Task: estimate the TASK result for nitrogen substituting for oxygen near the interface of amorphous HfO$_2$ on amorphous InGa$_3$Zn$_2$O$_8$ (5.5 Å from interface 1 in a-HfO$_2$, coordinated by 4 Hf) (remark: one site in one model; a metastable level in HSE06; includes a wider rearrangement of the stack; the same calculation in HSE06 missed its lab check).
Answer: (+3/+2) charge transition level above the VBM of amorphous InGa$_3$Zn$_2$O$_8$ 1.62 eV, (+2/+1) charge transition level above the VBM of amorphous InGa$_3$Zn$_2$O$_8$ 2.20 eV and (+1/0) charge transition level above the VBM of amorphous InGa$_3$Zn$_2$O$_8$ 1.50 eV